DFT results

compound & symmetry & method & result \\
\hline
Ba2CaAg3Sb4 & P-4m2 & r2SCAN+rVV10 & permittivity at 633 nm (ε1) 10; permittivity at 633 nm (ε2) 10 \\
SrZnOTe & Cmc2_1 & r2SCAN & electron mass (along a) 0.19 m_e; electron mass (along b) 0.23 m_e; electron mass (along c) 0.32 m_e \\
ZnMnN & R3m & r2SCAN & absorption of a small sphere in water (400 to 700 nm) 14 μm²/μm³; absorption of a small sphere in water (700 to 1350 nm) 5.3 μm²/μm³ \\
CuSn2 & Fm-3m & r2SCAN & energy of formation 0.09 eV/atom \\
Ni5SiP & P4/mmm & r2SCAN & permittivity at 633 nm (ε1) -6.1; permittivity at 633 nm (ε2) 20 \\
Na2SbAsTe4 & P2/m & r2SCAN+rVV10 & hole mass (along b) 0.29 m_e; hole mass (at 6° from the normal to the bc plane) 1.1 m_e; hole mass (at 6° from c) 2.8 m_e \\
Zr2PtZn16 & R3m & r2SCAN & resistivity times mean free path along worst axis 23.2 ×10⁻¹⁶ Ω m² \\
Ba2Pd6GeTe & C2/m & r2SCAN & states at the Fermi level 0.33 per eV per atom \\